Simulation summary

Task: estimate the r2SCAN+D3(BJ)-ATM+SOC result for a Li-on-Ag substitution (14-fold site) in Ag3PdLa4 (space group P4/mmm) (site fraction 1/12).
Answer: D(E) averaged from about 0.4 eV below to about 0.4 eV above EF 0.915 states/eV per atom

Task: estimate the PBEsol result for a Sn-on-Pt substitution in AlCuPt2 (space group P4/mmm) (site fraction 1/16).
Answer: D(E) averaged from about 0.4 eV below to about 0.4 eV above EF 0.284 states/eV per atom